ordered Mg0.5Zn0.5Se (R-3m), under uniaxial strain of -3.6% in the [0001] direction
functional: PBEsol on HSE06 bands + SOC
one-third of the trace of the electron mobility tensor at 300 K: 173.7 cm² V⁻¹ s⁻¹
electron mobility along the stress direction at 300 K: 168.4 cm² V⁻¹ s⁻¹
mean transverse electron mobility (⊥ to the loading axis, 300 K): 176.3 cm² V⁻¹ s⁻¹
one-third of the trace of the hole mobility tensor at 300 K: 22.27 cm² V⁻¹ s⁻¹
μ_p (∥ stress, 300 K): 51.21 cm² V⁻¹ s⁻¹
average hole mobility perpendicular to the stress at 300 K: 7.801 cm² V⁻¹ s⁻¹